Computed values

HSE06 predicts that the (10-11) surface of K4CdCl6 (R-3c) (ending in Cl over half a plane of K and K, from the bulk band edges) has an ionization potential (IP) of 6.8 eV. HSE06 predicts that the (10-2) surface of C4H6Mn2O6 (P21/c) (ending in H over O, from the bulk band edges) has an ionization potential (IP) of 5.8 eV. HSE06 gives the trigonal magnesium mercury sulfide MgHgS2(10-10) surface (P3m1, No. 156) (HgS termination above MgS, from the bulk band edges) an ionization potential (IP) of 6.6 eV. HSE06 predicts that the (110) surface of CsHg5Cl11 (C2/m) (ending in Cl over HgCl, from the bulk band edges) has an ionization potential (IP) of 8.1 eV. r²SCAN gives the stannite-type CFTSe(110) surface (half a plane of Se termination above 2 Cu, from the bulk band edges) an ionization potential (IP) of 5.3 eV. r²SCAN gives the tetragonal magnesium cadmium zinc sulfide MgCdZn2S4(102) surface (I-42m, No. 121) (MgCdZn2S4 termination above MgCdZn2S4, from the bulk band edges) an ionization potential (IP) of 6.4 eV. HSE06 predicts that the (010) surface of La2SnS5 (Pbam) (ending in half a plane of SnS over S, from the bulk band edges) has an ionization potential (IP) of 5.4 eV. r²SCAN predicts that the (10-11) surface of CsMgH3 (R-3m) (ending in Cs over H, from the bulk band edges) has an ionization potential (IP) of 4.2 eV. r²SCAN gives the triclinic barium molybdenum nitride Ba5Mo2N7(001) surface (P-1, No. 2) (MoN termination above BaN, from the bulk band edges) an ionization potential (IP) of 3.2 eV. r²SCAN predicts that the orthorhombic Ca4(CN2)N2(102) surface (Pnma, No. 62) (N (out of CaN2) termination above C (out of CaC), Ca (out of CaC), CaN, CaCN2, CaN (out of CaN2) and N, from the bulk band edges) has an ionization potential (IP) of 3.8 eV. r2SCAN+rVV10 predicts that the monoclinic As2TeSe2(001) surface (C2/m, No. 12) (As termination above Se and Te, from the bulk band edges) has an ionization potential (IP) of 4.9 eV. r²SCAN gives the tetragonal La3Si6N11(111) surface (P4bm, No. 100) (half a plane of N termination above La, from the bulk band edges) an ionization potential (IP) of 5.6 eV. HSE06 gives the tetragonal Tl2CdGeTe4(100) surface (I-42m, No. 121) (2 Te termination above Tl2CdGe, from the bulk band edges) an ionization potential (IP) of 5.4 eV. r2SCAN+rVV10 predicts that the monoclinic magnesium cadmium telluride MgCdTe2(10-1) surface (Pm, No. 6) (half a plane of Cd termination above 2 Te, from the bulk band edges) has an ionization potential (IP) of 5.7 eV. r²SCAN gives the (010) surface of La(H2PO2)3 (P-1) (ending in HO over H, from the bulk band edges) an ionization potential (IP) of 6.6 eV. HSE06 gives the tetragonal Al4CON2(110) surface (I-42m, No. 121) (Al2N2 termination above Al2CO, from the bulk band edges) an ionization potential (IP) of 5.8 eV.